First-principles data

r²SCAN+rVV10 on r²SCAN geometries predicts that a single interstitial Ni atom in a-ZnSnO3 (total charge +3, EF halfway between the band edges, sample mean over cells with the metal at each cell's lowest-energy site) (remark: not checked against measurements; a learned potential made the glass; charge or spin leaves the guest in some cells) has a heat of solution relative to bulk Ni of -0.76 eV and a solution energy referenced to the isolated Ni atom of -5.61 eV. RPBE on r²SCAN geometries gives Bi on Si's site in NbSi2 (space group P6222) (remark: not checked against measurements) a heat of solution of bismuth (references: bulk Bi and bulk Si) of 2.97 eV. optB86b-vdW on r²SCAN geometries predicts that a tungsten atom occupying a silicon lattice site (WSi) in TiSi (space group Pnma) (chemical-potential range limited by precipitation of the pure elements or by vacancies forming spontaneously, without other compounds as competing phases) (remark: not checked against measurements) has a heat of solution of bulk tungsten at the Ti-rich limit of 1.64 eV and a heat of solution of bulk tungsten at the Si-rich limit of 3.18 eV. r²SCAN on r²SCAN+rVV10 geometries predicts that one Ar atom in InGaZnO4 glass (lowest-energy site in one cell, centered 1.24 Å from the nearest atom of the pristine glass, shortest contact Ar–O 2.67 Å) (remark: not checked against measurements; a learned potential made the glass; bonds of the glass change) has a ΔE_sol (free gas → dissolved state, negative if exothermic) of 1.63 eV. r2SCAN predicts that substitutional cadmium (CdNb) in Nb (space group Im-3m) (remark: not checked against measurements) has a heat of solution of Cd from bulk cadmium of 0.29 eV. r2SCAN predicts that a cadmium atom occupying a tantalum lattice site (CdTa) in TaB2 (space group P6/mmm) (remark: not checked against measurements; the ideal crystal is unstable in this method) has a heat of solution of cadmium (references: bulk Cd and bulk Ta) of 4.50 eV. optB86b-vdW on r²SCAN geometries gives the palladium interstitial (Pd_i) in Ti2AlN (space group P63/mmc) (remark: not checked against measurements) a heat of solution of Pd from bulk palladium of 0.75 eV. PBEsol on rescaled r²SCAN geometries gives one N atom captured by the Ni monovacancy in Ni2Al3 (space group P-3m1) (N coordinated by 4 Al, vacancy formation energy included, N from NH3 releasing H2, removed Ni referenced to elemental Ni) (remark: not checked against measurements) an energy of solution ΔE_sol (ZPE not included) of 2.72 eV and an E_sol incl. r2SCAN ZPE of 2.30 eV. r²SCAN+rVV10 on r²SCAN geometries predicts that an added cobalt atom in amorphous SiO2 of normal density made by bond switching (for q = 0, averaged over cells with only the lowest-energy site of each counted) (remark: not checked against measurements; the glass is a bond-switching model) has a heat of solution relative to bulk Co of 3.35 eV and a solution energy referenced to the isolated Co atom of -1.54 eV. PBEsol on rescaled r²SCAN geometries predicts that one P atom captured by the N monovacancy in MoN (space group Pnma) (P neighboring 6 Mo and 6 N, vacancy creation included, reference states: P2(g) for added P, elemental nitrogen for removed N) (remark: not checked against measurements; the defect's cell may have distorted, which slightly raises its energy) has an energy of solution ΔE_sol (ZPE not included) of 1.48 eV and an E_sol incl. r2SCAN ZPE of 1.54 eV. optB86b-vdW on r²SCAN geometries predicts that a platinum atom occupying a silicon lattice site (PtSi) in TiSi2 (space group Cmcm) (lowest of the nonequivalent sites, elemental-reference or zero-vacancy-energy bounds for the rich limits, equilibrium with other compounds disregarded) (remark: not checked against measurements) has a heat of solution of bulk platinum at the Ti-rich limit of -1.73 eV and a heat of solution of bulk platinum at the Si-rich limit of -0.88 eV. r2SCAN gives the vanadium interstitial in Nb2N (space group P-31m) (remark: not checked against measurements; it pushes an atom of N off its site) a heat of solution of V from bulk vanadium of 5.65 eV.